DFT results

Ru2IrCo (P-6m2, #187), platinum substitutional on cobalt, with 25% platinum / DFT (LDA) / density of states within about 0.4 eV of the Fermi level: 1.121 states/eV per atom / spin polarisation near the Fermi level: 0.88 % / largest spin moment on one atom: 0.712 μB
Sr3Gd4O9 (R3, #146), neutral vacant strontium site (site 1 of 3), 32-atom simulation cell / hybrid DFT (HSE06) / calculated widest gap near the Fermi level: 3.197 eV / calculated gap between filled and empty levels: 0.066 eV / net spin moment of the cell: 54 μB / largest spin moment on one atom: 6.934 μB
D022 niobium trialuminide (I4/mmm, #139), tin substitutional on aluminum (site 2 of 2), sublattice concentration 1/27 / hybrid DFT (HSE06) / density of states within about 0.4 eV of the Fermi level: 0.101 states/eV per atom
SnGe3Se3Te(11-20) (R3m, #160), 6.1 Å thick / DFT (r2SCAN) / surface energy: 0.33 J/m²
HfZrTiNi (I4/mmm) / PET-OMat-S (machine-learned potential) / shear modulus (Hill average): 38.69 GPa / Young's modulus (Hill average): 104.4 GPa / highest zone-centre vibration of the computed cell: 237.4 cm⁻¹ / energy of mixing from Hf2TiNi and Zr2TiNi in the P4/mmm structure: -0.580 meV/atom / Poisson's ratio (Hill average): 0.350 / longitudinal speed of sound in a polycrystal: 4.388 km/s
C15 Laves phase BaPt2, copper substitutional on platinum, sublattice concentration 1/16 / r²SCAN+rVV10 / substitution energy: 1.20 eV
PtNb2Te6 (C2/m, #12) / mBEEF / density of states within about 0.4 eV of the Fermi level: 0.274 states/eV per atom
FeIrO4 (I41md, #109), gallium substitutional on iron, sublattice concentration 1/4 / DFT (r2SCAN) (remark: doubtful: the cells may be in different spin or electronic states, so their differences needn't come from the stated change) / substitution energy: -1.02 eV